Computed values

Crystal, Symmetry, Theory, Remark, ΔEf [eV per atom]
ScGe2GaTe5, P3m1, DFT (PBEsol), doubtful: it includes the strain energy of another functional's geometry, -0.40
Tl2BiSbTe4, C2/m, r2SCAN meta-GGA, -, -0.30
CoCuSn2, P-6m2, PET-OMat-S (machine-learned potential), -, -0.02
BaSn2P2, I4/mmm, RPBE, doubtful: it includes the strain energy of another functional's geometry, -0.17
Ga2NAs, P-4m2, PBEsol+D3(BJ), doubtful: it includes the strain energy of another functional's geometry, -0.16
NaLaTi2Se6, Amm2, DFT (PBEsol), -, -1.15
ScPb2TaO6, Pmm2, DFT-LDA, doubtful: it includes the strain energy of another functional's geometry, -2.75
In2Ga3SbAs4, R3m, DFT (PBE), -, -0.23
MnRhNiGe, F-43m, RPBE, -, -0.32
Mo4S4SeTe3, Pm, r2SCAN meta-GGA, doubtful: it includes the strain energy of another functional's geometry, -0.68
TiFePd3Ni3, P-4m2, SevenNet-l3i5 (machine-learned potential), -, -0.31
Ta3Al2C3Si2, R3m, DFT (PBE), doubtful: it includes the strain energy of another functional's geometry, -0.32